{"formula": "bare Cu(111)", "case": "reaction Hf(MeCp)2Me(OMe) → Hf(MeCp)2(OMe)* + Me* (Hf(MeCp)2Me(OMe) = methoxo(methyl)bis(methylcyclopentadienyl)hafnium) at a full inhibitor layer of pyridine (bound by pyridine → C5H4N* + ½ H2; 4.7 per nm²), less one molecule per cell,, 1.48 nm² cell, gas at 10 Pa", "xc": "transition-state theory on optB88-vdW//r2SCAN+rVV10", "remark": "not checked against measurements; no saddle was found; the products lie above the transition state; with estimated vibrations", "log10(r_fwd / s⁻¹) per site at 250 °C, reverse reaction neglected": -5.6}
{"formula": "C3H3N2⁻ binding to [Cr(H2O)6]³⁺ in water (giving [Cr(C3H4N2)(OH)(H2O)4]²⁺ + H2O)", "case": "ligand, in any protonation state: imidazole", "xc": "r2SCAN-D4/SMD//B3LYP-D4 with 12 explicit outer waters", "remark": "the same calculation in ωB97M-V/SMD missed its lab check; the method's mean absolute error on like measurements is 1.9 log units", "lg K for complex formation at 25 °C": 16.0}
{"formula": "otherwise clean adatom-reconstructed Si(111)-2×2 surface", "case": "reaction CH3* + H* → CH4(g) (recombinative desorption) at an adatom and the nearest rest atom (Si-CH3 and Ge-H), in-plane supercell area 1.54 nm²", "xc": "transition-state theory on r2SCAN+rVV10", "remark": "this method missed its lab check on barriers", "log10 k (k in s⁻¹) at 400 °C": -5.4, "log10 k (k in s⁻¹) at 600 °C": -0.5, "log10 k (k in s⁻¹) at 800 °C": 2.6, "log10 k (k in s⁻¹) at 1000 °C": 4.7}
{"formula": "Ir_Pd substitutional impurity in unsupported 2D penta-PdS2", "xc": "r2SCAN+rVV10", "lowest-energy charge state for a mid-gap Fermi level [e]": 0.00}
{"formula": "gaseous AlMe2(nPr)⁺", "case": "doublet, cation of: dimethyl(propyl)aluminium", "xc": "ωB97X-D3(BJ)", "Hirshfeld partial charge on aluminum [e]": 0.65, "stockholder (Hirshfeld) charge on each methyl ligand [e]": -0.06, "Hirshfeld charge on the propyl ligand [e]": 0.48, "Hirshfeld ρ_s(Al)": 0.13, "Hirshfeld spin population per CH3 ligand": 0.05, "Hirshfeld spin population on the propyl ligand": 0.77}
{"formula": "aqueous species ScF4(H2O)2⁻", "case": "octahedral, S = 0", "xc": "ωB97M-V/SMD//B3LYP-D4 with no outer waters", "orbital energy of the HOMO [eV]": -11.792, "LUMO level (possibly a diffuse orbital) [eV]": 0.689, "ΔG_solv (implicit solvent) [kJ/mol]": -372.6, "molecular dipole moment referenced to the center of mass [D]": 14.09}
{"formula": "unsupported (001) nanosheet comprising 2 cationic layers of t-HfO2 (P42/nmc)", "case": "indexed with a = 3.6 Å, b = 3.6 Å, c = 5.2 Å, coverage of 2 H2O per 25 Å² on each surface", "xc": "HSE06 on r2SCAN+rVV10 geometries", "remark": "not checked against measurements; the film left that phase as it relaxed, and what it became depends on the search", "surface excess energy per unit area relative to the parent crystal and gaseous H2O at 0 K, averaged over both sides [J/m2]": -0.079, "total energy referenced to the bulk monoclinic (P21/c) crystal and isolated H2O molecules at T = 0 K [meV per cation]": 92.3}
{"formula": "a 2-atom Sb cluster on monolayer h-BN", "case": "lowest flat-lying form", "xc": "r2SCAN+rVV10", "d_min(Sb-Sb) in the cluster [Å]": 2.48, "distance to the nearest surface N atom [Å]": 3.63, "cluster net charge from Bader analysis [e]": 0.03, "sum of the Hirshfeld spin moments of the cluster atoms [Bohr magnetons]": 0.0, "cluster/support interaction energy with the isolated cluster kept at its adsorbed geometry (positive for attraction) [eV]": 0.32}
{"formula": "α-cristobalite SiO2(101) surface with a single-silanol density of 4.9 nm⁻²", "case": "reaction Ge-O-H* + HfCl4 → Ge-O-HfCl3* + HCl (next cycle's ligand exchange; following O-H* + GeCl4 → O-GeCl3* + HCl and then O-GeCl3* + H2O → O-GeCl2(OH)* + HCl and then O-GeCl2(OH)* + H2O → O-GeCl(OH)2* + HCl and then O-GeCl(OH)2* + H2O → O-Ge(OH)3* + HCl; the grafted Ge is bonded to one O of the surface), in-plane supercell area 1.63 nm²", "xc": "r2SCAN+rVV10", "d(H–Cl) at the TS (bond formed) [Å]": 1.39, "d(Hf–O) at the TS (bond formed) [Å]": 2.05, "TS bond length of the O–H bond that is cleaved [Å]": 1.53, "TS bond length of the Hf–Cl bond that is cleaved [Å]": 2.69, "minimum possible magnitude of the imaginary frequency at the saddle point [cm-1]": 388}
{"formula": "step in which adsorbed N2H4 and adsorbed Br react to give adsorbed NH2NH and adsorbed HBr on Mo(111)", "xc": "harmonic transition-state theory on optB88-vdW//rev-vdW-DF2", "remark": "the same calculation in rev-vdW-DF2 missed its lab check on barriers", "200 °C forward rate constant per site at unit coverages, log10(k/s⁻¹)": -1.7, "300 °C forward rate constant per site at unit coverages, log10(k/s⁻¹)": 1.0, "400 °C forward rate constant per site at unit coverages, log10(k/s⁻¹)": 2.9, "common logarithm of the rate constant of the back reaction in s⁻¹ per site, at 300 °C and unit coverages": 11.2}
{"formula": "GaEt3 adsorbed on Ge(100)-(2×1), with one H on each dimer atom", "case": "molecular adsorbate, areal density 0.78 nm⁻²", "xc": "r2SCAN+rVV10", "remark": "not checked against measurements", "E_ad (negative values indicate attraction to the surface) [eV]": -0.68}
{"formula": "reaction Al(N(CH3)2)Cl2* → Al(N(CH3)2)Cl* + Cl* on Al-terminated θ-CuAl2(001)", "xc": "optB88-vdW//rev-vdW-DF2", "remark": "this method puts whole depositions too far uphill", "reaction energy relative to isolated adsorbed species, without coadsorbate interactions [eV]": -0.05}
{"formula": "reaction ring-C6* → chain-C6* on Al/Rh-terminated RhAl(110)", "case": "chain-C6: a chain of bare carbon atoms, ring-C6: a ring of bare carbon atoms", "xc": "harmonic transition-state theory on optB88-vdW//rev-vdW-DF2", "remark": "the same calculation in rev-vdW-DF2 missed its lab check on barriers", "200 °C forward rate constant, log10(k/s⁻¹)": 8.4, "300 °C forward rate constant, log10(k/s⁻¹)": 9.3, "400 °C forward rate constant, log10(k/s⁻¹)": 10.0, "base-10 logarithm of the reverse reaction rate constant in s⁻¹ at 300 °C": -6.0}
{"formula": "amorphous InGaO_x (In/Ga = 3/1)", "case": "O atom (bonded to 2 In and 1 Ga at 1.85 to 2.21 Å), pristine structure from quench run 4", "xc": "HSE06 on r2SCAN geometries", "remark": "such values missed their lab check; a learned potential made the glass", "NQCC C_Q for ¹⁷O [MHz]": 5.06}
{"formula": "cubic diamond (carbon)", "case": "O at a substitutional site, defect charge +2, concentration 1e20 cm⁻³, carrier-phonon scattering not included", "xc": "r2SCAN + T-matrix and Boltzmann transport", "remark": "this method missed its lab check on dopants that give free carriers", "phonon thermal conductivity degradation (T = 300 K) [%]": 67, "Δ(1/κ) at room temperature [m K/kW]": 0.88}
{"formula": "GaN:Sc (4.17 cat%), layered hexagonal structure with the layers fixed flat", "case": "fully relaxed, single Ga46Sc2N48 SQS", "xc": "DFT (LDA)", "remark": "not checked against measurements", "E − E_wz [meV per formula unit]": 445.0}